According to TASK, TlSb2O4Br (#123) has a conduction-band effective mass of 0.47 m_e.
According to vdW-DF-C09, AlNaTe2 (#140) has a cell volume per atom of 28.3 A^3/atom.